With RPBE, we obtain for BAs (boron arsenide) [F-43m] ((001)[100] shear loading, all other σ_ij = 0) a true shear stress at a shear strain of 21% of 25.4 GPa, a true shear stress at a shear strain of 24.5% of 28.1 GPa, a true shear stress at a shear strain of 28% of 30.5 GPa, a true shear stress at a shear strain of 31.5% of 32.4 GPa, a true shear stress at a shear strain of 35% of 33.3 GPa and a true shear stress at a shear strain of 38.5% of 33.1 GPa.
Calculations on AuSn [P63/mmc] (NiAs-type crystal, [-12-10] shear loading on (10-10), cell otherwise free to relax) with r2SCAN yield a true shear stress at a shear strain of 21% of 2.77 GPa, a true shear stress at a shear strain of 24.5% of 2.92 GPa and a true shear stress at a shear strain of 28% of 3.11 GPa.
With r2SCAN, we obtain for Ni2Si (dinickel silicide) [Pnma] (Co2Si-type cell with c > a > b, [100] shear loading on (010), otherwise stress-free) a true shear stress at a shear strain of 13.1% of 6.95 GPa, a true shear stress at a shear strain of 14% of 6.79 GPa, a true shear stress at a shear strain of 15.8% of 6.73 GPa and a true shear stress at a shear strain of 17.5% of 6.34 GPa.
Calculations on TaC (tantalum carbide) [Fm-3m] ((111)[11-2] shear loading, all other σ_ij = 0) with PBEsol (remark: past the first instability in r2SCAN) yield a true shear stress at a shear strain of 56% of 57.0 GPa.
With r2SCAN, we obtain for SiC (silicon carbide) [P63mc] (6H phase, sheared along [2-1-10] on (0001), remaining stresses zero) a true shear stress at a shear strain of 1.4% of 2.46 GPa, a true shear stress at a shear strain of 3.5% of 6.11 GPa, a true shear stress at a shear strain of 7% of 12.0 GPa, a true shear stress at a shear strain of 10.5% of 17.5 GPa, a true shear stress at a shear strain of 14% of 22.4 GPa and a true shear stress at a shear strain of 17.5% of 26.6 GPa.
Calculations on Pd2Al3 [P-3m1] (D5₁₃ structure, (0001)[-12-10] shear, all other stress components relaxed) with RPBE (remark: the indices depend on the axes' setting, which may be turned 180° about c from the usual one) yield a true shear stress at a shear strain of 16.9% of 7.99 GPa, a true shear stress at a shear strain of 17.5% of 7.98 GPa, a true shear stress at a shear strain of 17.9% of 7.90 GPa, a true shear stress at a shear strain of 18.4% of 7.44 GPa, a true shear stress at a shear strain of 19.2% of 2.23 GPa and a true shear stress at a shear strain of 21% of 1.89 GPa.
Calculations on Ti2AlN [P63/mmc] (MAX phase, [2-1-10] shear in the (0001) plane with the other five stress components relaxed) with PBEsol yield a true shear stress at a shear strain of 1.4% of 1.89 GPa, a true shear stress at a shear strain of 3.5% of 4.64 GPa, a true shear stress at a shear strain of 7% of 8.78 GPa, a true shear stress at a shear strain of 10.5% of 11.9 GPa, a true shear stress at a shear strain of 12.2% of 13.0 GPa and a true shear stress at a shear strain of 14% of 13.6 GPa.
With r2SCAN, we obtain for IrO2 (iridium oxide) [P42/mnm] (rutile-type structure, shear on (001) along [010], other stresses relaxed) (remark: run without spin, though a magnetic state lies lower at the highest stress) a true shear stress at a shear strain of 36.8% of 36.2 GPa and a true shear stress at a shear strain of 38.5% of 30.3 GPa.
Calculations on TiSi2 (titanium disilicide) [P6222] (C40 structure, (0001)[01-10] shear, all other stress components relaxed) with RPBE yield a true shear stress at a shear strain of 28% of 12.3 GPa.
With r2SCAN, we obtain for NaCl [Fm-3m] (in shear on (001) along [110], other stresses relaxed) a true shear stress at a shear strain of 1.4% of 0.20 GPa, a true shear stress at a shear strain of 3.5% of 0.49 GPa, a true shear stress at a shear strain of 7% of 0.94 GPa, a true shear stress at a shear strain of 10.5% of 1.40 GPa, a true shear stress at a shear strain of 14% of 1.80 GPa and a true shear stress at a shear strain of 17.5% of 2.15 GPa.
Calculations on Ru [Fm-3m] (in shear on (001) along [100], other stresses relaxed) with r2SCAN yield a true shear stress at a shear strain of 1.4% of 3.58 GPa and a true shear stress at a shear strain of 3.5% of 8.97 GPa.
With RPBE, we obtain for ZnS (zinc sulfide) [F-43m] ((111)[11-2] shear loading, all other σ_ij = 0) a true shear stress at a shear strain of 42% of 5.22 GPa, a true shear stress at a shear strain of 45.5% of 5.42 GPa, a true shear stress at a shear strain of 49% of 5.60 GPa, a true shear stress at a shear strain of 51.2% of 5.67 GPa, a true shear stress at a shear strain of 52.5% of 5.70 GPa and a true shear stress at a shear strain of 53.4% of 5.61 GPa.
Calculations on In2O3 (indium oxide) [Ia-3] (bixbyite, sheared along [100] on (011) planes, other stresses held at zero) with PBEsol yield a true shear stress at a shear strain of 1.4% of 0.84 GPa, a true shear stress at a shear strain of 3.5% of 2.11 GPa, a true shear stress at a shear strain of 7% of 4.18 GPa, a true shear stress at a shear strain of 10.5% of 6.20 GPa, a true shear stress at a shear strain of 14% of 8.11 GPa and a true shear stress at a shear strain of 17.5% of 9.86 GPa.
Calculations on Mo3Si [Pm-3n] (Cr3Si-type structure, in shear on (001) along [010], other stresses relaxed) with RPBE yield a true shear stress at a shear strain of 1.4% of 1.49 GPa, a true shear stress at a shear strain of 3.5% of 3.74 GPa, a true shear stress at a shear strain of 7% of 7.42 GPa, a true shear stress at a shear strain of 10.5% of 10.9 GPa, a true shear stress at a shear strain of 14% of 14.0 GPa and a true shear stress at a shear strain of 17.5% of 16.5 GPa.
With RPBE, we obtain for PtCoO2 (platinum cobalt oxide) [R-3m] (delafossite structure, in shear on (0001) along [01-10], other stresses relaxed) a true shear stress at a shear strain of 36.8% of 24.7 GPa and a true shear stress at a shear strain of 38.5% of 13.1 GPa.
With PBEsol, we obtain for an ordered alloy with Sn on 1 of 8 In sites in InP (indium phosphide) [F-43m] (neutral In7SnP8 supercell, space group F-43m, (111)[11-2] shear, all other stress components relaxed) a true shear stress at a shear strain of 21% of 2.22 GPa, a true shear stress at a shear strain of 24.5% of 2.46 GPa, a true shear stress at a shear strain of 28% of 2.64 GPa, a true shear stress at a shear strain of 31.5% of 2.71 GPa, a true shear stress at a shear strain of 35% of 2.70 GPa and a true shear stress at a shear strain of 38.5% of 2.66 GPa.